Computed values

formula & symmetry & system & functional & remark & net p spin on the atom (in its PAW sphere) [electrons] \\
\hline
3C-SiC & - & Be(Si), 3C polytype, charge -1, spin 1/2, about C3v symmetry, nucleus: Be with 3 C at 1.82 to 1.83 Å, part of the defect, 2.3 Å from the atom with the most spin & DFT-HSE06 & - & 0.019 \\
α-quartz SiO2 & P3221 & Mg on Si's site next to interstitial Na, charge 0, spin 1/2, about C1 symmetry, nucleus: O with 1 Si at 1.61 Å, 1 Mg at 1.92 Å and 1 Na at 2.43 Å, 2.34 Å from the atom with the most spin & DFT-HSE06 & - & 0.362 \\
monoclinic HfO2 & - & nearest-neighbor V(O)–Sr(Hf) pair, charge +1, spin 1/2, on the O site with 3 Hf at a mean 2.08 Å, about C1 symmetry, nucleus: O with 2 Hf at 2.06 to 2.21 Å and 1 Sr at 2.34 Å, with the most spin & DFT-HSE06 & this charge is never the stable one & 0.583 \\
GaN & - & nearest-neighbor Fe(Ga)–Be(Ga) pair, charge 0, spin 3, about C1 symmetry, nucleus: Be with 3 N at 1.71 to 1.72 Å, part of the defect, 3.16 Å from the atom with the most spin & DFT-HSE06 & a state with opposed spins is lower; not HSE06's ground state & 0.004 \\
β-Si3N4 & P63/m & Hf on Si's site next to a vacancy of N, charge 0, spin 1/2, on the N site with 3 Si at a mean 1.73 Å, about Cs symmetry, nucleus: N with 3 Si at 1.73 to 1.74 Å, 5.29 Å from the atom with the most spin, mean of 2 alike & DFT-HSE06 & - & 0.001 \\
MgO & - & nearest-neighbor Li(Mg)–Ga(Mg) pair, charge -1, spin 1/2, about C2v symmetry, nucleus: O with 5 Mg at 2.05 to 2.12 Å and 1 Ga at 2.18 Å, 2.18 Å from the atom with the most spin, mean of 2 alike & DFT-HSE06 & this charge is never the stable one & 0.049 \\
wurtzite AlN & P63mc & Hf on Al's site next to Li on Al's site, charge +1, spin 1, about Cs symmetry, nucleus: Li with 4 N at 1.93 to 2.14 Å, part of the defect, 2.14 Å from the atom with the most spin & DFT-HSE06 & - & 0.010 \\
HfSiO4 & I41/amd & Si on Hf's site next to Ti on Hf's site, charge -1, spin 1/2, about Cs symmetry, nucleus: O with 2 Si at 1.64 to 1.69 Å, 2.84 Å from the atom with the most spin & DFT-HSE06 & - & 0.010 \\
A-type La2O3 & - & nearest-neighbor Sr(La)–F(O) pair, charge +1, spin 1/2, on the O site with 6 La at a mean 2.73 Å, about C1 symmetry, nucleus: O with 3 La at 2.34 to 2.49 Å and 1 Sr at 2.43 Å, 3.06 Å from the atom with the most spin & DFT-HSE06 & a lower, rearranged state exists & 0.044 \\
ZrSiO4 & I41/amd & F on O's site next to P on Si's site, charge +1, spin 1/2, about Cs symmetry, nucleus: O with 1 P at 1.54 Å and 2 Zr at 2.27 to 2.28 Å, 1.54 Å from the atom with the most spin & DFT-HSE06 & this charge is never the stable one & 0.064 \\
monoclinic ZrO2 & P21/c & Nb on Zr's site next to a vacancy of O, charge +2, spin 1/2, on the O site with 3 Zr at a mean 2.09 Å, about C1 symmetry, nucleus: O with 3 Zr at 2.07 to 2.11 Å, 3.64 Å from the atom with the most spin & DFT-HSE06 & - & 0.005 \\
tetragonal SrTiO3 & I4/mcm & vanadium-for-Ti substitution, charge 0, spin 1/2, about C1 symmetry, nucleus: O with 1 V at 1.75 Å, 1 Ti at 2.19 Å and 2 Sr at 2.70 to 2.73 Å, 1.75 Å from the atom with the most spin & DFT-HSE06 & some of the distortion may be the host's own & -0.047 \\
HfZrO4 & Pc & Al on Hf's site next to Ti on Hf's site, polar orthorhombic phase, Hf and Zr in alternate (001) planes, charge -2, spin 1/2, about C1 symmetry, nucleus: O with 1 Ti at 1.98 Å and 2 Zr at 2.04 to 2.16 Å, 1.98 Å from the atom with the most spin & DFT-HSE06 & - & -0.009 \\
cubic BN & - & nearest-neighbor Mg(B)–Mg(B) pair, charge -1, spin 1/2, about C2v symmetry, nucleus: N with 3 B at 1.51 to 1.53 Å and 1 Mg at 1.84 Å, 2.75 Å from the atom with the most spin, mean of 2 alike & DFT-HSE06 & - & 0.071 \\
corundum (Al2O3) & - & nearest-neighbor Y(Al)–Hf(Al) pair, charge 0, spin 1/2, about C3 symmetry, nucleus: O with 2 Al at 1.83 to 1.85 Å, 1 Hf at 2.14 Å and 1 Y at 2.28 Å, 2.14 Å from the atom with the most spin, mean of 3 alike & DFT-HSE06 & - & 0.011 \\
bixbyite In2O3 & Ia-3 & nearest-neighbor Zn(In)–Hf(In) pair, charge +1, spin 1/2, on the In site with 6 O at a mean 2.19 Å and the In site with 6 O at a mean 2.19 Å, about C1 symmetry, nucleus: O with 1 Zn at 2.06 Å and 3 In at 2.24 to 2.34 Å, 2.6 Å from the atom with the most spin & DFT-HSE06 & a lower, rearranged state exists & 0.303 \\
beta-Ga2O3 & C2/m & Al on Ga's site next to Zn on Ga's site, charge +1, spin 1, on the Ga site with 4 O at a mean 1.84 Å and the Ga site with 6 O at a mean 2.00 Å, about C1 symmetry, nucleus: O with 1 Ga at 1.92 Å, 1 Al at 1.97 Å and 1 Zn at 2.02 Å, with the most spin & DFT-HSE06 & - & 0.598 \\
anatase TiO2 & - & nearest-neighbor H(i)–Al(Ti) pair, charge +1, spin 1/2, about Cs symmetry, nucleus: O with 1 Al at 1.92 Å and 2 Ti at 1.92 to 1.97 Å, 2.63 Å from the atom with the most spin, mean of 2 alike & DFT-HSE06 & a lower, rearranged state exists & 0.032 \\